Simulation summary

- InPd<sub>4</sub>Pt<sub>3</sub> (C2/m, monoclinic): DFT-r2SCAN ρλ figure of merit along the worst transport axis 13.1 ×10⁻¹⁶ Ω m²